Ru(chd)(CO)3 adsorbed on Ru(10-15), chd: 1,3-cyclohexadiene by r2SCAN+rVV10//rev-vdW-DF2 (remark: the same calculation in rev-vdW-DF2 missed its lab check; some starts fell apart, so it may be short-lived) => surface binding energy of the adsorbate, Eb (negative if bound) -5.06 eV, ΔE_form (ref. Ru(s), CH4(g), H2O(g), H2(g)) 8.53 eV
adsorbed MoF4 on the Si-terminated (110) surface of Mo3Si at a preadsorbed Si coverage of 17.7 atoms nm⁻², lateral cell area: 1.35 nm² by rev-vdW-DF2 (remark: this method missed its lab check on clean surfaces; the surface itself rearranges; the search may have missed a lower arrangement of the layer) => surface binding energy of the adsorbate, Eb (negative if bound) -2.00 eV
SOCl2 adsorbed on bare monoclinic HfO2(-111), coverage 0.76 per nm², intact by RPBE-D3//r2SCAN+rVV10 (remark: not checked against measurements; partly dissociated, with a bond stretched by over 18%; at best metastable, as a reacted form is lower in r2SCAN+rVV10) => adsorption energy, negative when adsorption is favourable -1.28 eV
C(CO)CHCHCHCH ring adsorbed on Rh(100) by r2SCAN+rVV10//rev-vdW-DF2 (remark: the same calculation in rev-vdW-DF2 missed its lab check) => surface binding energy of the adsorbate, Eb (negative if bound) -4.42 eV, formation energy relative to H2O(g), CH4(g) and H2(g) 5.92 eV
Cl2 adsorbed on hydroxylated wurtzite ZnO(0001) with 5.6 bridging OH per nm², non-dissociative adsorption, θ = 0.92 nm⁻² by ωB97M-V//r2SCAN+rVV10 (remark: not checked against measurements; partly dissociated, with a bond stretched by over 18%; the slab has an unscreened polarization field; at best metastable, as a reacted form is lower in r2SCAN+rVV10; a bond of the surface opens) => adsorption energy, negative when adsorption is favourable -0.72 eV
atomic Cl adsorbed on Ni-terminated δ-Ni2Si(100) (axes b < a < c) precovered with 5.7 I per nm², 1.05 nm² cell by r2SCAN+rVV10//rev-vdW-DF2 (remark: the same calculation in rev-vdW-DF2 missed its lab check on clean surfaces) => surface binding energy of the adsorbate, Eb (negative if bound) -3.45 eV, change in adsorption energy relative to the clean surface (positive = weaker binding) 0.24 eV
SiF4/β-Si3N4(0001) adsorption system, bare surface, non-dissociative adsorption, θ = 0.67 nm⁻² by r2SCAN+rVV10 (remark: not checked against measurements; partly dissociated, with a bond stretched by over 18%; the surface is metastable, as it has a lower form; at best metastable, as a reacted form is lower in r2SCAN+rVV10) => adsorption energy, negative when adsorption is favourable -0.96 eV
ZnF2(ads) on Pt(111) by rev-vdW-DF2 (remark: this method missed its lab check) => surface binding energy of the adsorbate, Eb (negative if bound) -1.07 eV, formation energy, ΔE_form, using solid Zn, HF gas and H2 gas as references -0.65 eV
Ge(100)-(2×1) with one Cl on each dimer atom and adsorbed WCl5, non-dissociative adsorption, θ = 0.78 nm⁻² by r2SCAN+rVV10 (remark: not checked against measurements) => adsorption energy, negative when adsorption is favourable -0.40 eV
EtOH adsorbed on hydroxylated α-Al2O3(1-102), with 4.1 terminal OH and 4.1 bridging OH per nm², coverage 0.82 per nm², intact by ωB97M-V//r2SCAN+rVV10 (remark: not checked against measurements) => adsorption energy, negative when adsorption is favourable -1.87 eV
iPrOH adsorbed on α-cristobalite SiO2(101) with 4.9 F per nm², coverage 0.61 per nm², intact by rev-vdW-DF2//r2SCAN+rVV10 (remark: not checked against measurements) => adsorption energy, negative when adsorption is favourable -0.44 eV
SiCl4 adsorbed on Si-terminated tetragonal WSi2(112) precovered with 18.5 W per nm², 1.24 nm² cell by rev-vdW-DF2 (remark: this method missed its lab check on clean surfaces; an adsorbed state may be short-lived; it may split as it lands; the layer is metastable) => surface binding energy of the adsorbate, Eb (negative if bound) -1.33 eV
C2H6 on the bare AlN(10-10) surface, non-dissociative adsorption, θ = 1.08 nm⁻² by RPBE-D3//r2SCAN+rVV10 (remark: not checked against measurements) => adsorption energy, negative when adsorption is favourable -0.42 eV
CH3OH adsorbed on Mo(110) precovered with 5.3 I per nm², 1.12 nm² cell by rev-vdW-DF2 (remark: this method missed its lab check on clean surfaces; the layer rearranges into a higher form than its reference, and a lower one may exist) => surface binding energy of the adsorbate, Eb (negative if bound) -0.70 eV, change in adsorption energy relative to the clean surface (positive = weaker binding) 0.14 eV
Ni(tmeda)Cl2 adsorbed on Al/Ni-terminated NiAl(110) precovered with 3.0 CH3CH(CH2)CH3 per nm², 1.64 nm² cell, tmeda: tetramethylethylenediamine by r2SCAN+rVV10//rev-vdW-DF2 (remark: the same calculation in rev-vdW-DF2 missed its lab check on clean surfaces; may be bound too weakly, as this method favours another spin) => surface binding energy of the adsorbate, Eb (negative if bound) -0.87 eV, change in adsorption energy relative to the clean surface (positive = weaker binding) 0.57 eV
I2 adsorbed on Si-terminated MnP-type RhSi(011) (axes b < a < c) precovered with 17.7 F per nm², lateral cell area: 1.58 nm² by r2SCAN+rVV10//rev-vdW-DF2 (remark: the same calculation in rev-vdW-DF2 missed its lab check on clean surfaces; the surface itself rearranges; an adsorbed state may be short-lived; only a state on top of the layer, and a chemisorbed one may have been missed; the layer has a lower arrangement that the search missed; may include a further rebuilding of the surface) => surface binding energy of the adsorbate, Eb (negative if bound) -0.37 eV
AlH2(N(CH3)2) adsorbed on Al-terminated D023-ZrAl3(110) by RPBE//rev-vdW-DF2 (remark: the same calculation in rev-vdW-DF2 missed its lab check) => surface binding energy of the adsorbate, Eb (negative if bound) -1.65 eV, ΔE_form (ref. Al(s), CH4(g), NH3(g), H2(g)) 1.12 eV
SiH4 adsorbed on Ru/Si-terminated CsCl-type RuSi(110) precovered with 3.1 PF3 per nm², 0.97 nm² cell by r2SCAN+rVV10//rev-vdW-DF2 (remark: the same calculation in rev-vdW-DF2 missed its lab check on clean surfaces) => surface binding energy of the adsorbate, Eb (negative if bound) -1.39 eV
O3 adsorbed on the Ir(211) surface with 1.6 preadsorbed EtCp ligands per nm², lateral cell area: 1.82 nm² by r2SCAN+rVV10//rev-vdW-DF2 (remark: the same calculation in rev-vdW-DF2 missed its lab check on clean surfaces; includes a transfer of charge that depends on the cell, and is probably overstated; an adsorbed state may be short-lived; only a state on top of the layer, and a chemisorbed one may have been missed; it may split as it lands) => surface binding energy of the adsorbate, Eb (negative if bound) -0.96 eV
adsorbed AlCl on the Al/Cu-terminated (001) facet of the η2 phase of CuAl (lattice parameters a > c > b) by r2SCAN+rVV10//rev-vdW-DF2 (remark: the same calculation in rev-vdW-DF2 missed its lab check) => surface binding energy of the adsorbate, Eb (negative if bound) -2.16 eV, formation energy, ΔE_form, using solid Al, HCl gas and H2 gas as references -1.39 eV
adsorbed Nb(CH3)3Cl2 on Si-terminated NbSi2(10-12) carrying 5.2 pre-adsorbed I per nm², lateral cell area: 1.53 nm² by RPBE//rev-vdW-DF2 (remark: the same calculation in rev-vdW-DF2 missed its lab check on clean surfaces) => surface binding energy of the adsorbate, Eb (negative if bound) 0.21 eV
N2 on the clean bixbyite In2O3(111) surface, non-dissociative adsorption, θ = 0.56 nm⁻² by r2SCAN+rVV10 => adsorption energy, negative when adsorption is favourable -0.24 eV
PtF6 adsorbed on silicon-terminated PtSi(011) (lattice axes b < a < c) with a precoverage of 5.7 Cl per nm², lateral cell area: 1.58 nm² by optB88-vdW//rev-vdW-DF2 (remark: the same calculation in rev-vdW-DF2 missed its lab check on clean surfaces; the surface itself rearranges; the layer rearranges into a higher form than its reference, and a lower one may exist; an adsorbed state may be short-lived) => surface binding energy of the adsorbate, Eb (negative if bound) -4.58 eV
adsorbed H2 on Si-terminated TaSi2(10-12) carrying 9.2 pre-adsorbed Cl per nm², lateral cell area: 1.53 nm² by r2SCAN+rVV10//rev-vdW-DF2 (remark: the same calculation in rev-vdW-DF2 missed its lab check on clean surfaces; the surface itself rearranges; the layer rearranges into a lower form than its reference; may include a further rebuilding of the surface; the layer is metastable) => surface binding energy of the adsorbate, Eb (negative if bound) -0.05 eV, change in adsorption energy relative to the clean surface (positive = weaker binding) 0.00 eV